Q: What does r2SCAN give for Au3 Cu1 (I4/mmm)?
A: The mean Bader charge on copper atoms is 0.43 e and the mean Bader charge on gold atoms is -0.14 e.

Q: What does r2SCAN give for Pd5 Pt6 Ti1 (Immm)?
A: The mean Bader charge on titanium atoms is 1.70 e, the mean Bader charge on palladium atoms is 0.04 e and the mean Bader charge on platinum atoms is -0.32 e.